tetragonal InCo₂MnN (P4/mmm)
functional: DFT-PBEsol
elastic stiffness constant C13: 84.94 GPa
elastic stiffness constant C33: 181.2 GPa
elastic stiffness constant C44: 53.55 GPa
maximum local spin moment: 2.161 μ_B
E_MCA (positive: easy axis, negative: easy plane): -0.052 meV per atom
MAE per unit volume (positive for easy-axis anisotropy): -0.752 MJ/m³

tetragonal Zn₃HgSe₄ (P4̄m2)
functional: DFT-PBEsol
elastic stiffness constant C13: 52.27 GPa
elastic stiffness constant C33: 83.39 GPa
elastic stiffness constant C44: 33.33 GPa
ν (Hill average): 0.327
isotropic aggregate VP: 3.901 km/s
vt (polycrystal): 1.976 km/s

ScPtPd2 (P4/mmm)
functional: DFT-r2SCAN
elastic stiffness constant C13: 142.8 GPa
elastic stiffness constant C33: 243.1 GPa
elastic stiffness constant C44: 99.78 GPa
ν (Hill average): 0.316
isotropic aggregate VP: 4.815 km/s
vt (polycrystal): 2.499 km/s

rhombohedral Al₃In₄P₆Sb (R3m)
functional: DFT-r2SCAN
elastic stiffness constant C13: 38.20 GPa
elastic stiffness constant C33: 140.4 GPa
elastic stiffness constant C44: 33.04 GPa
ν (Hill average): 0.274
empirically predicted hardness HV: 5.696 GPa
isotropic aggregate VP: 5.456 km/s